Calculated properties

ωB97M-V//r²SCAN+rVV10 predicts that the reaction H* → H(g) (desorption of a radical) at a surface Al atom on H-covered (0001) surface of AlN (3/4 ML H, 1.00 nm² supercell) (remark: not checked against measurements) has a desorption energy of 4.03 eV. r²SCAN+rVV10 predicts that the reaction CH3* → CH3(g) (desorption of a radical) at a surface Ga atom on otherwise clean GaSb(110) (a neighbouring Sb bears nothing, 1.58 nm² cell) (remark: not checked against measurements) has a desorption energy of 1.50 eV. HSE06-D3(BJ)//r²SCAN+rVV10 gives the reaction H* → H(g) (desorption of a radical) at a surface As atom on otherwise clean GaAs(001)-c(4×4)β (a neighbouring As bears nothing, the dimer is the middle one of its block, 1.28 nm² cell) (remark: not checked against measurements; includes a rearrangement of the surface; the surface rearranged as it relaxed) a desorption energy of 1.68 eV. RPBE//r²SCAN+rVV10 gives the reaction H* → H(g) (desorption of a radical) at a surface C atom at a step's edge on bilayer-stepped 4H-SiC(0001):H surface (2.62 nm² simulation cell) (remark: not checked against measurements) a desorption energy of 4.25 eV. r²SCAN+rVV10 gives the reaction H* → H(g) (desorption of a radical) at a surface Al atom on otherwise clean AlAs(110) surface (with a bare neighbouring As atom, 1.36 nm² surface cell) (remark: not checked against measurements) a desorption energy of 1.65 eV. rev-vdW-DF2//r²SCAN+rVV10 predicts that the reaction Cl* → Cl(g) (desorption of a radical) at a surface In atom on otherwise clean mixed-dimer InP(001)-(2×4) surface (with a bare neighbouring P atom, 2.77 nm² surface cell) (remark: not checked against measurements) has a desorption energy of 2.78 eV. r²SCAN+rVV10 gives the reaction H* → H(g) (desorption of a radical) at a surface N atom on H-covered (000-1) surface of GaN (3/4 ML H, 1.05 nm² supercell) (remark: not checked against measurements) a desorption energy of 4.72 eV. rev-vdW-DF2//r²SCAN+rVV10 predicts that the reaction H* → H(g) (desorption of a radical) at a surface C atom on H-covered diamond(111) (0.88 nm² simulation cell) (remark: not checked against measurements) has a desorption energy of 4.55 eV. HSE06-D3(BJ)//r²SCAN+rVV10 gives the reaction Cl* → Cl(g) (desorption of a radical) at a surface As adatom on otherwise clean GaAs(111)B-2×2 (with a bare neighbouring As atom, 1.66 nm² surface cell) (remark: not checked against measurements) a desorption energy of 1.47 eV. RPBE//r²SCAN+rVV10 gives the reaction H* → H(g) (desorption of a radical) at a surface In atom on otherwise clean mixed-dimer InP(001)-(2×4) surface (with a bare neighbouring P atom, 2.77 nm² surface cell) (remark: not checked against measurements; its electronic state is in doubt) a desorption energy of 1.55 eV. HSE06-D3(BJ)//r²SCAN+rVV10 predicts that the reaction Cl* → Cl(g) (desorption of a radical) at a surface Al atom on N-adatom-decorated AlN(0001)-(2×2) covered with H apart from the reacting site (1.00 nm² simulation cell) (remark: not checked against measurements) has a desorption energy of 5.73 eV.